Formula, Space group, Method, Interband ε2 (0.5 eV), Interband ε2 (0.75 eV), Interband ε2 (1 eV), Interband ε2 (1.25 eV), Interband ε2 (1.5 eV), Interband ε2 (2 eV)
Ca4IrAu, C2/c, r²SCAN, 59, 41, 31, 25, 19, 11